First-principles data

optB88-vdW//r2SCAN+rVV10 gives the reaction Ru(tmm)(CO)3 → C7H5O3Ru* + H* (by C-H scission; Ru(tmm)(CO)3 = tricarbonyl(trimethylenemethane)ruthenium) at a full inhibitor layer of acetic acid (bound by AcOH → C2H3O2* + ½ H2; 7.6 per nm²) on clean Ru(0001) (surface cell area 1.57 nm²) (remark: not checked against measurements; from a constrained structure, not a true saddle; the inhibitors move aside, over an unknown barrier) an energy of the transition state with respect to the separated reactants of 5.22 eV, an E$_{a}$ from the adsorbed state of 5.70 eV and a ΔE$_{TS}$, inhibited minus uninhibited surface, each at its best site of 7.94 eV. HSE06-D3(BJ)//r2SCAN+rVV10 gives the reaction O-H* + HfCp(NMe2)3 → O-Hf(C5H5)(NMe2)2* + HNMe2 (HfCp(NMe2)3 = (cyclopentadienyl)tris(dimethylamido)hafnium) at a full inhibitor layer of (dimethylamino)trimethylsilane (bound by SiMe3(NMe2) + H* → SiC3H9* + C2H7N; 2.8 per nm²), less one molecule per cell, on amorphous SiO2 with 4.1 OH per nm² (1.45 nm² cell) (remark: not checked against measurements; one patch of a glass that a learned potential made; the slab has a lower form) an energy of the transition state with respect to the separated reactants of -0.58 eV, an E$_{a}$ from the adsorbed state of 0.25 eV, a ΔE$_{TS}$, inhibited minus uninhibited surface, each at its best site of 1.09 eV, a ΔE$_{rxn}$ (separated reactants → adsorbed products) of -1.00 eV and an E(separated products) − E(separated reactants) of -1.08 eV. rev-vdW-DF2//r2SCAN+rVV10 predicts that the reaction O-H* + AlMe2Cl → O-AlMeCl* + CH4 (first ligand exchange) on amorphous Ta$_{2}$O$_{5}$ surface with an OH density of 4.7 nm⁻² (1.27 nm² supercell) (remark: r2SCAN+rVV10 missed its lab check on barriers; one patch of a glass that a learned potential made) has an E$_{TS}$ − E(separated reactants) of -1.44 eV and a reverse barrier from the adsorbed products of 0.72 eV. rev-vdW-DF2 on r2SCAN+rVV10 geometries gives the reaction Si-F + H2O → Si-OH + HF of one molecule with one Si-F bond in FSG (SiOF) with 7 at.% F (modeled as Si$_{36}$F$_{8}$O$_{68}$) (local environment of one 1.58 Å bond selected for low product-state energy: target Si linked to 1 F and 3 O, outgoing F to 1 Si) (remark: barely checked against measurements; the glass is a bond-switching model; probably about 0.2 eV too low, to judge by coupled cluster on molecules) a barrier height ΔE‡ relative to the infinitely separated molecule and glass of 0.95 eV and a transition-state energy above the molecule's lowest state beside the bond of 1.48 eV. r2SCAN on r2SCAN+rVV10 geometries gives the reaction Si-N + HBr → Si-Br + H-N of one molecule with one Si-N bond in amorphous SiCN:H dielectric whose H atomic fraction is 39% (represented by Si$_{36}$N$_{22}$C$_{28}$H$_{54}$) (attack on one representative Si center with 1 H, 1 N and 2 C neighbors, breaking its 1.76 Å bond to the N that bridges 3 Si at 106° and 117° to that bond) (remark: barely checked against measurements; the glass is a bond-switching model; probably about 0.2 eV too low, to judge by coupled cluster on molecules; the highest of 2 saddles) a barrier height ΔE‡ relative to the infinitely separated molecule and glass of 0.68 eV. optB88-vdW//r2SCAN+rVV10 predicts that the reaction Mo(cht)(CO)3 → Mo(cht)(CO)2* + CO* (Mo(cht)(CO)3 = tricarbonyl(cycloheptatriene)molybdenum) on clean Cu(111) (surface cell area 0.88 nm²) (remark: r2SCAN+rVV10 missed its lab check on barriers; a higher saddle may lie on the way) has an energy of the transition state with respect to the separated reactants of -0.47 eV. rev-vdW-DF2//r2SCAN+rVV10 predicts that the reaction HfCl4 → HfCl3* + Cl* at a full inhibitor layer of iodoethane (bound by EtI → C2H5* + I*; 1.7 per nm²) on amorphous HfO$_{2}$ surface with an OH density of 6.7 nm⁻² (surface cell area 1.19 nm²) (remark: not checked against measurements; one patch of a glass that a learned potential made) has an energy of the transition state with respect to the separated reactants of -0.47 eV, an E$_{a}$ from the adsorbed state of 0.92 eV, a ΔE$_{TS}$, inhibited minus uninhibited surface, each at its best site of 1.29 eV and a ΔE$_{rxn}$ (separated reactants → adsorbed products) of -0.93 eV. HSE06-D3(BJ)//r2SCAN+rVV10 with a CCSD(T) cluster correction gives the reaction SiH3(g) + H* → SiH4(g) (abstraction by a radical) at a surface Si atom at a step's edge on H-terminated Si(001)-(2×1) stepped surface whose SB step edges are not rebonded (4.73 nm² supercell) (remark: r2SCAN+rVV10 missed its lab check on barriers; a barrierless path may exist) an E$_{TS}$ − E(separated reactants) of -0.11 eV and a reverse barrier from the adsorbed products of 0.73 eV. HSE06-D3(BJ)//r2SCAN+rVV10 predicts that the reaction [C5H5N]* + Mo(CO)6 → [C5H5N]Mo(CO)5* + CO at a full inhibitor layer of pyridine (bound by pyridine → pyridine*; 0.9 per nm²) on amorphous Al$_{2}$O$_{3}$ surface with an OH density of 7.2 nm⁻² (surface cell area 1.11 nm²) (remark: not checked against measurements; from a constrained structure, not a true saddle; one patch of a glass that a learned potential made; the slab has a lower form) has an energy of the transition state with respect to the separated reactants of 1.40 eV and an E$_{a}$ from the adsorbed state of 2.39 eV. r2SCAN+rVV10 gives the reaction [C4H9O3P]H* + Ru(EtCp)(dmpd) → [C4H9O3P]Ru(EtCp)* + Hdmpd (Ru(EtCp)(dmpd) = (2,4-dimethylpentadienyl)(ethylcyclopentadienyl)ruthenium) at a full inhibitor layer of butylphosphonic acid (bound by BuPO3H2 → PC4H10O3* + ½ H2; 5.6 per nm²), less one molecule per cell, on bare TiN(100) surface (surface cell area 1.78 nm²) (remark: not checked against measurements; from a constrained structure, not a true saddle) an energy of the transition state with respect to the separated reactants of 3.60 eV and an E$_{a}$ from the adsorbed state of 4.24 eV. optB88-vdW//r2SCAN+rVV10 predicts that the reaction O-H* + RuO4 → O-RuO3(OH)* on hydroxylated wz-ZnO(0001) slab with a bridging OH surface density of 5.6 nm⁻² (surface cell area 1.08 nm²) (remark: r2SCAN+rVV10 missed its lab check on barriers; a higher saddle may lie on the way; the path was followed in a higher electronic state; the polar slab has an unscreened field) has an energy of the transition state with respect to the separated reactants of -0.68 eV. r2SCAN+rVV10 predicts that the reaction O-H* + Ru(EtCp)2 → O-Ru(EtCp)* + EtCpH (Ru(EtCp)2 = bis(ethylcyclopentadienyl)ruthenium) at a full inhibitor layer of butanethiol (bound by BuSH + OH* → C4H9S* + H2O; 2.7 per nm²) on amorphous TiO$_{2}$ surface with an OH density of 4.1 nm⁻² (surface cell area 1.46 nm²) (remark: not checked against measurements; an unconfirmed saddle; one patch of a glass that a learned potential made) has an energy of the transition state with respect to the separated reactants of 1.57 eV, an E$_{a}$ from the adsorbed state of 2.41 eV and a ΔE$_{TS}$, inhibited minus uninhibited surface, each at its best site of 1.17 eV. optB88-vdW//r2SCAN+rVV10 gives the reaction AlMe2(OiPr) → AlC4H10O* + CH3* (AlMe2(OiPr) = isopropoxodimethylaluminium) at a full inhibitor layer of aniline (bound by aniline → C6H6N* + ½ H2; 2.0 per nm²), less one molecule per cell, on clean W(110) (surface cell area 1.48 nm²) (remark: not checked against measurements; from a constrained structure, not a true saddle) an energy of the transition state with respect to the separated reactants of -2.49 eV and a ΔE$_{TS}$, inhibited minus uninhibited surface, each at its best site of 0.05 eV. HSE06-D3(BJ)//r2SCAN+rVV10 predicts that the reaction [C2H3O2]* + Ru(chd)(CO)3 → [C2H3O2]Ru(chd)(CO)2* + CO (Ru(chd)(CO)3 = tricarbonyl(1,3-cyclohexadiene)ruthenium) at a full inhibitor layer of acetic acid (bound by AcOH + NH2* → C2H3O2* + NH3; 4.3 per nm²), less one molecule per cell, on amorphous Si$_{3}$N$_{4}$ with surface densities of 4.3 NH$_{2}$ and 4.3 NH per nm² (surface cell area 1.16 nm²) (remark: not checked against measurements; from a constrained structure, not a true saddle; its edge-sharing tetrahedra may be unusually reactive; one patch of a glass that a learned potential made; the slab has a lower form) has an energy of the transition state with respect to the separated reactants of 1.20 eV and an E$_{a}$ from the adsorbed state of 1.95 eV. rev-vdW-DF2//r2SCAN+rVV10 predicts that the reaction Ru(tmm)(CO)3 → C7H5O3Ru* + H* (by C-H scission; Ru(tmm)(CO)3 = tricarbonyl(trimethylenemethane)ruthenium) at a full inhibitor layer of acetic acid (bound by AcOH + OH* → C2H3O2* + H2O; 5.7 per nm²) on wurtzite CoO(0001) with 5.7 bridging OH per nm² (a model of native cobalt oxide) (surface cell area 1.40 nm²) (remark: not checked against measurements; from a constrained structure, not a true saddle; this method nearly closes the oxide's gap) has an energy of the transition state with respect to the separated reactants of 3.04 eV, an E$_{a}$ from the adsorbed state of 3.39 eV and a ΔE$_{TS}$, inhibited minus uninhibited surface, each at its best site of 2.71 eV. rev-vdW-DF2 on r2SCAN+rVV10 geometries gives the reaction Al-N + H2 → Al-H + H-N of one molecule with one Al-N bond in non-crystalline AlN (one scissile bond of 1.79 Å chosen for a low-energy product, 4 N around the attacked Al, 3 Al around the leaving N at 107° and 136° to the scissile bond) (remark: barely checked against measurements; a learned potential made the glass; probably about 0.2 eV too low, to judge by coupled cluster on molecules; the search is unsure in glasses with a metal; the attacked bond doesn't fully break) a barrier height ΔE‡ relative to the infinitely separated molecule and glass of 1.77 eV and a transition-state energy above the molecule's lowest state beside the bond of 0.54 eV. r2SCAN on r2SCAN+rVV10 geometries predicts that the reaction Si-C + HF → Si-F + H-C of one molecule with one Si-C bond in amorphous SiCN:H dielectric whose H atomic fraction is 21% (represented by Si$_{46}$N$_{32}$C$_{26}$H$_{28}$) (for a single site chosen for its low-energy transition state, bond length 2.03 Å, the Si under attack bound to 2 N and 2 C and the departing C to 4 Si, Si–C–Si angles to the bond 112°, 121° and 131°) (remark: barely checked against measurements; the glass is a bond-switching model; this glass's gap and easiest reactions may be those of defects; probably about 0.2 eV too low, to judge by coupled cluster on molecules) has a barrier height ΔE‡ relative to the infinitely separated molecule and glass of 0.34 eV and a transition-state energy above the molecule's lowest state beside the bond of 0.29 eV. RPBE//r2SCAN+rVV10 gives the reaction Ru(EtCp)(NC4H4) → C11H12NRu* + H* (by C-H scission; Ru(EtCp)(NC4H4) = (ethylcyclopentadienyl)(pyrrolyl)ruthenium) on clean Mo(110) (surface cell area 1.12 nm²) (remark: r2SCAN+rVV10 missed its lab check on barriers) an energy of the transition state with respect to the separated reactants of -1.06 eV. r2SCAN+rVV10 gives the reaction Ru(EtCp)2 → C14H17Ru* + H* (by C-H scission, and then H2O leaves to the gas; Ru(EtCp)2 = bis(ethylcyclopentadienyl)ruthenium) at a full inhibitor layer of ethanol (bound by EtOH + OH* → C2H5O* + H2O; 5.6 per nm²), less one molecule per cell, on Cu$_{2}$O(100) model of the Cu native oxide, with 5.6 bridging OH sites per nm² (surface cell area 1.43 nm²) (remark: not checked against measurements; from a constrained structure, not a true saddle; the highest top is that of the by-product's leaving) an energy of the transition state with respect to the separated reactants of 1.14 eV, an E$_{a}$ from the adsorbed state of 1.90 eV and an energy of an earlier top, at which the bonds change (relative to the separated reactants) of 0.88 eV. PBE0-D3(BJ) on r2SCAN+rVV10 geometries gives the reaction Al-O + NH3 → Al-NH2 + H-O of one molecule with one Al-O bond in non-crystalline Zr$_{2}$Al$_{2}$O$_{7}$ (one site selected for a low-lying product, d(Al–O) = 1.79 Å, attacked Al with 4 O neighbors, leaving O with 2 Al and 1 Zr, ∠ at O = 112° and 135° from this bond) (remark: barely checked against measurements; a learned potential made the glass; other bonds change too; probably about 0.2 eV too low, to judge by coupled cluster on molecules; the search is unsure in glasses with a metal; the attacked bond doesn't fully break) a barrier height ΔE‡ relative to the infinitely separated molecule and glass of 1.73 eV. HSE06-D3(BJ)//r2SCAN+rVV10 gives the reaction Ru(tmm)(CO)3 → Ru(tmm)(CO)2* + CO (Ru(tmm)(CO)3 = tricarbonyl(trimethylenemethane)ruthenium) at a full inhibitor layer of (dimethylamino)trimethylsilane (bound by SiMe3(NMe2) + H* → SiC3H9* + C2H7N; 2.7 per nm²), less one molecule per cell, on a-MoO$_{3}$ with 4.1 OH/nm² (Mo native oxide model) (surface cell area 1.46 nm²) (remark: not checked against measurements; from a constrained structure, not a true saddle; one patch of a glass that a learned potential made) an energy of the transition state with respect to the separated reactants of 1.31 eV and a ΔE$_{TS}$, inhibited minus uninhibited surface, each at its best site of -0.01 eV. r2SCAN+rVV10 gives the reaction P-O + H2O → P-OH + H-O of one molecule with one P-O bond in PSG with a cation fraction P/(P + Si) of 1/9 (model Si$_{32}$P$_{4}$O$_{74}$) (single representative site, bond length 1.54 Å, bond angle 157° at the leaving O, nearest neighbors 4 O for the attacked P and 1 P and 1 Si for the leaving O) (remark: barely checked against measurements; the glass is a bond-switching model; probably about 0.2 eV too low, to judge by coupled cluster on molecules; the highest of 2 saddles; the H passes by way of another atom; a higher saddle may lie on the way) a barrier height ΔE‡ relative to the infinitely separated molecule and glass of 1.28 eV. rev-vdW-DF2//r2SCAN+rVV10 predicts that the reaction HfCl4 → HfCl3* + Cl* at a full inhibitor layer of ethanol (bound by EtOH → C2H5O* + ½ H2; 5.4 per nm²) on clean Co(0001) (surface cell area 1.47 nm²) (remark: not checked against measurements; the inhibitors move aside, over an unknown barrier; the top may be a constrained point on the way into the layer) has an energy of the transition state with respect to the separated reactants of 0.23 eV and a ΔE$_{TS}$, inhibited minus uninhibited surface, each at its best site of 1.97 eV. r2SCAN+rVV10 predicts that the reaction Si-Si + HF → Si-F + H-Si of one molecule with one Si-Si bond in SiOₓ glass (x = 1.75, simulated as Si$_{40}$O$_{70}$) (representative site, bond length 2.32 Å, first shell of attacked Si: 3 O + 1 Si, first shell of leaving Si: 3 O + 1 Si at 104°, 114°, 115° to the bond) (remark: barely checked against measurements; the glass is a bond-switching model; other bonds change too; probably about 0.2 eV too low, to judge by coupled cluster on molecules) has a barrier height ΔE‡ relative to the infinitely separated molecule and glass of 1.22 eV and a transition-state energy above the molecule's lowest state beside the bond of 1.75 eV. r2SCAN+rVV10 gives the reaction Si-N + H2O → Si-OH + H-N of one molecule with one Si-N bond in non-crystalline Si$_{4}$O$_{5}$N$_{2}$ (at one Si–N bond (1.75 Å) chosen for its low-lying transition state, where the attacked Si has 2 O and 2 N neighbors and the leaving N has 3 Si, at 115° and 129° to the bond) (remark: barely checked against measurements; a learned potential made the glass; probably about 0.2 eV too low, to judge by coupled cluster on molecules; the attacked bond doesn't fully break) a barrier height ΔE‡ relative to the infinitely separated molecule and glass of -0.03 eV and a transition-state energy above the molecule's lowest state beside the bond of 0.60 eV.